Computed values

formula; space group; system; theory; remark; result
vacuum-separated Hf0.5Zr0.5O2 (110) slab containing 6 cation planes and constructed from the non-centrosymmetric orthorhombic structure (space group Pca2_1); -; polar axis c, Hf and Zr in alternate planes, bare; r2SCAN+rVV10; not checked against measurements; "spacing between cation layers 1 and 2 (counted from the surface, mean of both faces) 1.280 Å; spacing between cation layers 2 and 3 (counted from the surface, mean of both faces) 2.256 Å; spacing between cation layers 3 and 4 (counted from the surface, mean of both faces) 1.423 Å"
diamond cubic silicon; #227; N interstitial, charge 0, spin 1/2, about Cs symmetry; PBEsol on HSE06 geometries; -; "net spin on all the N atoms 0.01 electrons; net spin on all the Si atoms 0.99 electrons"
N(CH3)2* → CH3N* + CH3* reaction on aluminum-terminated γ-TiAl(110); -; -; harmonic transition-state theory on RPBE//rev-vdW-DF2; -; "log10 of the forward rate constant in s⁻¹ (200 °C) -6.3; log10 of the forward rate constant in s⁻¹ (300 °C) -2.8; log10 of the forward rate constant in s⁻¹ (400 °C) -0.3; log10 of the backward rate constant in s⁻¹ (300 °C, per site at unit coverages) -9.2"
Mo(CO)6 adsorbed on Mo(110), with half a layer of O in threefold hollows (2×1); -; coverage 0.89 per nm², intact; rev-vdW-DF2; at best metastable, as a reacted form is lower in r2SCAN+rVV10; shortest bond from adsorbate C to surface Mo 2.04 Å
migration of the N atom deeper into Al at its (111) surface; -; 2.0 N atoms/nm², from its most stable site on the surface to that up to 2.15 Å deep; RPBE on rescaled rev-vdW-DF2 geometries; a lower route may have been missed; overall barrier (without zero-point energy) 1.21 eV
SiCl_ad on the CoSi(100) facet terminated by both Co and Si and already bearing O adatoms at an areal density of 10.2 nm⁻²; -; 1.17 nm² cell; rev-vdW-DF2; "this method missed its lab check on clean surfaces; the surface itself rearranges; the layer rearranges into a lower form than its reference; an adsorbed state may be short-lived; the layer has a lower arrangement that the search missed; may include a further rebuilding of the surface"; "formation energy (against SiH4(g), HCl(g) and H2(g)) -1.74 eV; change in adsorption energy from the clean surface (positive if weaker) -0.23 eV"
clean C54 TiSi2(001) surface; -; "surface Ti atom (bonded to 8 Si, and to Xe of the adsorbate; 0.1 Å below the adsorbate-free surface's top heavy atom) beside reacted XeF2 (split into Xe (on Ti) and 2 × F (on Ti)), coverage 0.64 per nm²"; PBEsol ΔSCF on r2SCAN+rVV10 geometries; "its lab check passed, but had no case like this; the thin slab distorts; the surface is metastable, as it has a lower form; other products may be lower"; core-level Ti 2p3/2 binding-energy shift (relative to the substrate's own line) 0.32 eV
unmodified anatase TiO2(101); -; "etch step *TiF + HF(g) → *TiF-F + H (on 1 O) (HF splitting its H-F bond; once the site has reacted with 1 HF), 1.16 nm² cell"; ωB97M-V//r2SCAN+rVV10; not checked against measurements; "adsorption energy before reaction (negative if bound) -0.75 eV; reaction energy (from the separated reactants to the product) 0.26 eV"